Simulation summary

Crystal, Space group, System, Method, Remark, Result, expt.
PmCuOSe, P4/nmm, -, HSE, 4f levels left out, theoretical bandgap energy 2.64 eV, -
indium monosulfide, C2/m, -, r²SCAN, -, electron density-of-states effective mass 0.51 m0; smallest principal value of the conduction-band effective mass tensor 0.19 m0; electron effective mass in the heaviest direction 0.44 m0; CB to CB+1 separation ΔE at the CBM k-point 2.42 eV; hole DOS mass 0.65 m0; m_h* along the lightest direction 0.28 m0, "InS (orthorhombic, Pnnm): electron mass = 0.4 m_e"
Ca2RuH6, Fm-3m, -, r²SCAN, -, atomic volume 10.3 Å3/atom, -
Na2Pd(CN)4, I-4, -, HSE, -, net spin moment 0.00 μB per atom, -
BaHgSiTe4, I-4, -, DD-RSH-CAM with spin-orbit coupling, -, theoretical bandgap energy 1.04 eV, -
Pb2OBr2, Ibam, -, HSE, -, theoretical bandgap energy 3.19 eV, -
TlAgTe, F-43m, -, "r2SCAN, of the electrons alone, at long wavelengths", -, refraction index 4.361; birefringence Δn 0.000, -
AgSbI4, Imma, -, r2SCAN+rVV10, -, atomic volume 37.0 Å3/atom, -
zinc indium sulfide, P21/m, -, r2SCAN+rVV10, -, CBM effective mass 0.20 m0, -
LiIrO3, Pmma, -, r²SCAN, -, atomic volume 10.3 Å3/atom, -
BiCdO2Br, Cmcm, -, HSE, -, formation energy -1.08 eV/atom, -
TbZnSbTe, P3m1, "temperature: 300, doping: 20", a constant relaxation time in r2SCAN with spin-orbit coupling, -, "n-type Seebeck coefficient S (CRTA, n = 10²⁰ cm⁻³, T = 300 K) -153 μV/K; p-type Seebeck coefficient S (CRTA, p = 10²⁰ cm⁻³, T = 300 K) 62 μV/K", -
PtCdIn, F-43m, -, r²SCAN, -, formation energy -0.47 eV/atom, -
lanthanum magnesium titanate, P21/c, -, r²SCAN, -, optical permittivity ε_opt 4.81; minimum optical vibrational frequency 87 cm^-1; ω_max(Γ) with LO–TO splitting 711 cm^-1, -
K2SrNb2O7, I4/mmm, -, HSE, -, theoretical smallest valence-to-conduction band separation at the same k-point 3.50 eV; calculated density 4.47 g/cc; energy relative to competing phases -31 meV/atom, -
Mg2ZnTeO6, P-1, -, PBE0, -, theoretical bandgap energy 5.11 eV, -